Computed values

MgAl₂O₄ [#31] / DFT (r2SCAN) / elastic shear modulus 43 GPa / elastic modulus 113 GPa [experiment: MgAl2O4 (spinel, Fd-3m): shear modulus = 108.5 GPa (298 K), Young's modulus = 280 GPa (ceramic)]
CrXeF₆ [#14] / the RPA on the spins' coupling (on r2SCAN+U's orbitals) (remark: too small to rank the orders) / RPA energy difference ΔE = E(AFM) − E(FM) -2 meV per magnetic atom
PdO₂ [#60], non-spin-polarized / DFT (r2SCAN) / volume per atom 10.4 A^3/atom
Sr4TaP [P21/m] / DFT (r2SCAN) / volume per atom 41.5 A^3/atom
CaSn₂As₂ [#166] / r2SCAN+rVV10 / formation energy -0.63 eV per atom
Co₃PdSb₄ [#194] / DFT (r2SCAN) / max. atomic moment 1.05 Bohr magnetons / magnetization 0.00 T / spin polarization ratio at the Fermi energy (absolute value) 0.00 % / magnetic energy difference ΔE = E_other − E_FM (lowest-energy other order) -17 meV per magnetic atom
Cs₂Co₃FeTe₄ [#1] / DFT (r2SCAN) / crystal density 5.85 g/cm³ / energy relative to competing phases 107 meV/atom / cohesive energy 3.35 eV per atom
Ag₄Hg₃Sn₂Se₉ [#1] / hybrid DFT (HSE06) / calculated band-gap energy 1.00 eV
nitratine (NaNO₃) [#167] / derived from DFT (r2SCAN) / E_g (r2SCAN starting point of G0W0) 3.65 eV
SiS₃ [#8] / r2SCAN+rVV10 / calculated smallest valence-to-conduction band separation at the same k-point 2.63 eV
KPd₂Cu₃ [#191] / DFT (r2SCAN) / formation energy 0.06 eV per atom
BaHg₃Fe₂Os₂O₁₂ [#201] / r2SCAN+rVV10 / elastic shear modulus 65 GPa / elastic modulus 174 GPa
IrSi2O6 [P-1] / r2SCAN+rVV10 / crystal density 5.12 g/cm³ / energy relative to competing phases 150 meV/atom / cohesive energy 6.03 eV per atom
Rb₃Li₃CdCoMnSe₆ [#12] / r2SCAN+rVV10 / volume per atom 24.9 A^3/atom
NiGeO3 [R-3] / r2SCAN+U / crystal density 6.18 g/cm³ / energy relative to competing phases 25 meV/atom
V₃O₄ [#109] / hybrid DFT (HSE06) / magnetization M 0.00 μB per atom
AlB₃C₃ [#62] / diffusion Monte Carlo on cohesion (with LDA's fixed nodes) / DMC atomization energy per atom 6.37 eV per atom
BaTmFe₂O₅ [#51] / r2SCAN+U / crystal density 7.17 g/cm³ / energy relative to competing phases 29 meV/atom
BiCrBPTe6 [P-1] / r2SCAN+rVV10 / volume per atom 29.2 A^3/atom
MgZnScAlS₅ (01-12) surface [#156] / DFT (r2SCAN) / γ_surf 0.59 J/m^2
Ti₄Mn₂Al [#166], double counting: fixed, bands: r2scan, kelvin: 600 / r2SCAN+DMFT at 600 K with a fixed double counting, paramagnetic / DMFT bandgap E_g in the PM phase 0.0 eV / largest dynamically screened local magnetic moment along a single axis in the paramagnetic phase (DMFT) 1.29 Bohr magnetons / largest DMFT instantaneous local moment m_inst along the spin quantisation axis 2.44 Bohr magnetons
FeTiN [#129], double counting: fixed, bands: r2scan, kelvin: 600 / r2SCAN+DMFT at 600 K with a fixed double counting, paramagnetic / DMFT bandgap E_g in the PM phase 0.0 eV / largest dynamically screened local magnetic moment along a single axis in the paramagnetic phase (DMFT) 1.42 Bohr magnetons / largest DMFT instantaneous local moment m_inst along the spin quantisation axis 2.18 Bohr magnetons
Sc3ZrCo3Pd4Sn4 [R3m] / DFT (r2SCAN) / compression modulus 126 GPa
Mn₆MoReN₈ [#216] / DFT (r2SCAN) / crystal density 6.20 g/cm³ / energy relative to competing phases 31 meV/atom / cohesive energy 4.94 eV per atom / Fermi-level density of states 0.35 per eV per atom